Q: What does r2SCAN meta-GGA give for Hf4TiN4 (space group I4/m)?
A: The formation energy from the elements is -1.74 eV atom⁻¹.